Rb2CuTaS4 (rubidium copper tantalum sulfide) in #70, (100) face, 4.1 Å film by DFT-PBEsol -> electron work function 3.53 eV
ordered YAgSe0.75S0.25Te in #6 by hybrid DFT (HSE06) -> computed E_gap 2.33 eV
Sr2RuCuO6 (strontium ruthenium copper oxide) in #87, (100) face, 7.9 Å film by DFT (r2SCAN) (remark: doubtful) -> E_surf 0.94 J/m2
CaMg4Ge3 (calcium magnesium germanide) in #123 by DFT-PBEsol -> mean atomic volume 21.7 Å³ per atom